Simulation summary

crystal & space group & case & theory & remark & result \\
\hline
cubic Al & No. 225 & copper atoms randomly occupying aluminum lattice sites, 12.0 per 100 lattice sites & DFT (PBEsol) & - & closest Cu···Cu contact 2.77 angstrom; d_min(Cu–Al) 2.60 angstrom; closest Al···Al contact 2.65 angstrom \\
α-Ga2O3 & - & point defect Ca_Ga & DD-RSH-CAM & a further charge may be stable; this method missed its lab check & lowest stable charge state -1 e \\
monoclinic HfO2(001) hydroxylated to 7.6 bridged OH groups/nm² & - & surface Hf atom (bonded to 6 O, and to O of the adsorbate; 1.1 Å below the adsorbate-free surface's top heavy atom) beside intact adsorbed MeOH, coverage 0.95 per nm² & r²SCAN+rVV10 & - & minimum Hf–O bond length 1.98 angstrom; longest Hf-O bond distance 2.24 angstrom; substrate–adsorbate bond distance d(Hf–O) 2.36 angstrom \\
wurtzite AlN & P63mc & Au on Al's site, charge +1, spin 3/2, about C3v symmetry, nucleus: Al with 4 N at 1.87 to 1.89 Å, 3.17 Å from the atom with the most spin, mean of 6 alike & PBEsol on HSE06 geometries & the sign means little, as η is near 1 & e²qQ/h of ²⁷Al -2.89 MHz \\
Al(CH3)2Cl adsorbed on Al-terminated RuAl(100) precovered with 1.9 dmbd per nm² & - & 1.61 nm² cell, dmbd: 2,3-dimethylbutadiene & optB88-vdW//rev-vdW-DF2 & the same calculation in rev-vdW-DF2 missed its lab check on clean surfaces & adsorption energy ΔE_ads (exothermic negative) -1.64 eV \\
post-reaction complex for the gas-phase ligand metathesis MoF5 + BCl3 → MoClF4 + BCl2F & - & doublet & PBE0-D3(BJ)//ωB97X-D3(BJ) & not checked against measurements & H_rel (298 K, separated reactants as zero) -66.8 kJ/mol \\
MoF6_ads → MoF5_ads + F_ads on silicon-terminated Mo5Si3(110) & - & - & optB88-vdW//rev-vdW-DF2 & the same calculation in rev-vdW-DF2 missed its lab check; the saddle is mainly another motion than the bond's breaking; further bonds break past the saddle & barrier height from the adsorbed reactant to the transition state 0.46 eV; transition-state energy referenced to the vapour-phase reactant -1.29 eV \\
Sn6 cluster on Rh(111) & - & lowest form found, unreacted with the surface & RPBE & the same calculation in r2SCAN+rVV10 missed its lab check; a larger cell may hold a lower, longer shape; the program warned about an electronic state & binding energy per atom relative to isolated adatoms (positive = bound) 0.02 eV; ΔE for detaching one adatom to infinite separation on the surface -0.08 eV; per-atom atomization energy of the supported cluster, to free atoms and the bare surface 4.09 eV; ΔE of fission into supported clusters of size 4 and 2 -0.15 eV; ΔE of fission into supported clusters of size 3 and 3 -0.15 eV \\
zinc-blende SiGe & - & point defect Re_Si, an ordered alloy, charge +1, spin 1, about Td symmetry, nucleus: Si with 4 Ge at 2.40 Å, 7.85 Å from the atom with the most spin, mean of 12 alike & PBEsol on HSE06 geometries & another electronic state than HSE06's; not a gapped ground state in this method; the isotropic part lacks core polarization & isotropic ²⁹Si hyperfine parameter A_iso -0.20 MHz; silicon-29 dipolar hyperfine coupling constant (A∥ − A_iso)/2 0.09 MHz \\
4H-SiC & No. 186 & (Mg_Si + Be_Si) complex, 4H polytype, charge 0, spin 1, on the hexagonal site of Si and the hexagonal site of Si, about C1 symmetry, nucleus: Mg with 4 C at 2.13 to 2.16 Å, part of the defect, 2.13 Å from the atom with the most spin & PBEsol on HSE06 geometries & may be spin-contaminated & ²⁵Mg quadrupolar coupling constant CQ -1.95 MHz; net spin within the atom's Voronoi cell 0.083 electrons \\
Ni(CH2CHCH2)2* → Ni(CH2CHCH2)(CH2CHCH)* + H* step on the Ni-terminated δ-Ni2Si(100) slab (axes b < a < c) & - & - & rev-vdW-DF2 & this method puts whole depositions too far uphill & ΔE_rxn (species adsorbed separately) 0.28 eV \\
(0001) face of α-quartz SiO2 bearing 9.7 geminal Si–OH per nm², after 2.8 HF per nm² were added & - & one impact of a neutral 50 eV Ar atom, incident along the normal, on a line that passes 1.49 Å from H 2.4 Å above the top and 1.65 Å from O 1.6 Å above the top, slab at 0 K & PBEsol on r²SCAN geometries & not checked against measurements; a longer run might end differently; one trajectory, not a mean & net energy change after the Ar impact: relaxed slab with the Ar plus whatever left it at rest, minus pristine slab plus free Ar 2.71 eV \\
bare, unpassivated (001) surface of the C54 polymorph of TiSi2 & - & O atom (bonded to Mo, and to Ti of the surface) of intact adsorbed MoOCl4, coverage 0.64 per nm² & r²SCAN on r²SCAN+rVV10 geometries & the thin slab distorts; the surface is metastable, as it has a lower form; partly dissociated, with a bond stretched by over 18%; at best metastable, as a reacted form is lower & Bader atomic charge q(O) in the electronic ground state -1.00 e; atoms-in-molecules (AIM) charge on O with the core vacancy present and its charge counted -0.70 e; core-hole-induced increase in the adsorbate's Bader electron count (overestimates CT) 0.82 \\
clean Mo(110) surface & - & band of the rock of CH3 bonded to C (mixed with the wag of CH2 bonded to C and Zn; the 2nd highest in wavenumber of 5 such; one mode per cell) at the reacting site after the step ZnEt2 → ZnEt* + Et*, 1.1 nm² cell & r²SCAN+rVV10 & not checked against measurements; the product may have lower forms & per-cell infrared absorption intensity for light polarized normal to the surface 25 km/mol \\
SiO2 on Si0.5Ge0.5(001) biaxially strained to the Si lattice constant & - & Si atom (bonded to 1 O at 1.68 Å, 1 Ge at 2.41 Å and 2 Si at 2.41 to 2.58 Å; 1.4 Å from the defect's centre; 0.4 Å into the Si0.5Ge0.5 from the interface) at an O vacancy (charge 0; 0.7 Å into the amorphous SiO2 from the interface) in a stack & r²SCAN ΔSCF on HSE06 geometries & atoms' shifts narrowly missed their lab check; one small model of the interface; the alloy is an ordered stand-in; the frozen core made Si's shifts 12% too large in test molecules & change in the same atom's Si 2p binding energy on introducing the defect -0.51 eV \\
amorphous indium gallium zinc oxide with an atomic ratio of In:Ga:Zn = 4:1:1 & - & O atom (bonded to 4 In; 2.85 Å from the defect) at an O vacancy holding one H (charge +1; as H on metal; the missing O was bonded to 3 In; nearest metals In at 2.1 Å, In at 2.3 Å, In at 2.5 Å, In at 3.1 Å and In at 3.2 Å) & LAK on r²SCAN geometries & such values missed their lab check; a learned potential made the glass & ¹⁷O quadrupole coupling constant (C_Q) 2.04 MHz \\
bixbyite Sc2O3 & - & H_i diffusion, path: the lowest for long-range travel, charge -1 & r2SCAN meta-GGA & not checked against measurements & migration barrier 1.52 eV \\
hexagonal GaN & No. 186 & B replacing Ga at a screw-type threading dislocation with a c-type Burgers vector, Burgers vector [0001], line along [0001], lowest core structure found, one defect per 10.4 Å of line & HSE06 on r²SCAN geometries & the same calculation in r2SCAN missed its lab check in Si; the core shifts or is rebuilt, so it depends on the defects' spacing & segregation energy from the bulk (charge state 0) to the dislocation core (charge state +2), Fermi level at mid-gap, sign chosen so that positive means attraction 2.58 eV; segregation energy to the dislocation for charge state 0, sign chosen so that positive means attraction 2.11 eV \\
cubic diamond (C) & - & point defect Hg_C, charge -1, spin 1/2, about C3v symmetry, nucleus: Hg with 4 C at 1.92 to 1.96 Å, part of the defect, 1.96 Å from the atom with the most spin & r²SCAN on HSE06 geometries & - & net spin within the atom's Voronoi cell 0.150 electrons \\
cubic rocksalt (B1) ZnO doped with silicon on 2.08% of the cation sites, charge-balanced by vacancies on 2.08% of the cation sites & - & stress-free, one quasi-random Zn46SiO48 cell & r2SCAN meta-GGA & the same calculation in r2SCAN+rVV10 missed its lab check & ΔE relative to wurtzite 177.1 meV per formula unit \\
reaction SiH4* → SiH3* + H* on Si-terminated Mo3Si(110) precovered with 3.0 CO per nm² & - & 1.35 nm² cell & harmonic transition-state theory on r²SCAN+rVV10//rev-vdW-DF2 & the same calculation in rev-vdW-DF2 missed its lab check on clean surfaces' barriers & log10 of the rate constant of the forward reaction in s⁻¹ at 200 °C 11.4; log10 of the rate constant of the forward reaction in s⁻¹ at 300 °C 11.8; log10 of the rate constant of the forward reaction in s⁻¹ at 400 °C 12.0; log10 of the site-normalized backward rate constant in s⁻¹ at unit coverages, 300 °C 11.8; log10 of the probability of reaction per impinging gas molecule at 300 °C, provided the layer does not block it 0.0 \\
the aqueous oxidation of the Si-H bond of SiH(SiH3)2-H (a cluster model of silicon) by H2O2 with HF & - & 3 further explicit waters, etchant at 1 mol/L, its parts already together, one-step oxidation & r²SCAN-D4/SMD//B3LYP-D4 & this method missed its lab check; the change with temperature is unreliable; another saddle is lower in this method & decadic logarithm of the Eyring–Polanyi rate per bond in s⁻¹ at 80 °C with the pre-formed etchant complex at 1 mol dm⁻³ -3.8 \\
clean surface of Al2O3 in the amorphous phase & - & Cl atom (bonded to Al of the surface) of reacted BCl3 (split into BCl2 (on Al and O) and Cl (on Al)), coverage 0.90 per nm² & PBEsol ΔSCF on r²SCAN+rVV10 geometries & not checked against measurements; one small patch, and a learned potential made the glass; other products may be lower & Cl 2p3/2 binding energy shift relative to Cl bonded to B in gas-phase BCl3 -2.53 eV \\
oxidation of the Ge–Si bond in GeH2(OH)-SiH3 (a cluster model of SiGe) by aqueous H2O2 in the presence of F⁻ & - & 3 further explicit waters, etchant at 1 mol/L, its parts already together, multistep oxidation & LC-ωPBE-D3(BJ)/SMD//B3LYP-D4 & this method missed its lab check; ωB97M-V's barriers for Ge and SiGe are far above those from measured etch rates & ΔG‡(25 °C, largest rise from reactants or any earlier minimum) 104.3 kJ/mol; decadic logarithm of the Eyring–Polanyi rate per bond in s⁻¹ at 25 °C with the pre-formed etchant complex at 1 mol dm⁻³ -5.5 \\